First-principles data

With GGA-PBEsol, we obtain for HgCu5 (P-62m) a density of states within about 0.2 eV of the Fermi level of 0.289 states/eV per atom.

Calculations on Li₂TeI₆ (R3̄) with DFT-LDA yield a volume of 31.9 Å³/atom.

Calculations on BeSe (P3̄m1) (constrained to the BeS lattice) with r2SCAN+D3(BJ) yield a mean electron effective mass of 0.50 m_e.

Calculations on TaMo3Ni2Co2 (Fmm2) with GGA-PBEsol yield a density of states within about 0.2 eV of the Fermi level of 0.764 states/eV per atom.